Simulation summary

formula  space group  system  functional  remark  result  measured
InGaAl2N4  R3m  -  PET-OMAD-S (machine-learned potential)  -  atomic volume 12 A^3/atom  -
Bi4SeTe5  Cm  -  PBE+D3(BJ)  -  mean distance between the Bi site and its first-shell neighbors 3.072 Å  -
Ba2 O6 W1 Zn1  Fm-3m  +2.4% uniaxial strain along [110]  GW (G0W0 from PBE)  -  calculated E_gap 4.3 eV  -
N6 Ta5  P63/mcm  -0.8% uniaxial strain along [11-20]  PBE  -  c-axis lattice parameter 10.47 Å; density 13.38 g/cm3; mean distance to the closest neighbouring atom 2.150 Å; shortest Ta–neighbor distance in the first coordination shell 2.136 Å; first-shell Ta bond distance (max.) 2.206 Å; average lateral strain 0.203 %  unstrained N6 Ta5 (hexagonal, P63/mcm): a = 5.213, c = 10.426 Å
Ga1 N2 Sc1  P-4m2  +4.5% uniaxial strain along [100]  PBE  -  calculated E_gap 1.8 eV  -
Fe3Ni5  Pmm2  +1% biaxial strain in the (001) plane  PET-OMat-S (machine-learned potential)  -  energy relative to the unstrained structure 2.328 meV per atom; ⟨σ∥⟩ (tension positive) 3.304 GPa  -
InNbO4  P-4m2  -  PBEsol  -  CBM effective mass 0.68 m₀  -
As1 Cd1 Hg1 I1  R3m  -2% biaxial strain in the (0001) plane  LDA  -  atomic volume 31 A^3/atom  -
Cl1 F1 Li2  P4/mmm  -  PBE+D3(BJ)  -  CBM effective mass 0.61 m₀  -
Al1 Sc1 Si1  P-6m2  -  PBE  -  calculated E_gap 0.0 eV  -
BiInTa2Se8  P2  -  LDA  doubtful: it includes the strain energy of another functional's geometry  E_form -0.5 eV atom⁻¹  -
N3 O4 Sc3 Ta2  I-4m2  -  PBEsol  -  atomic volume 12 A^3/atom  -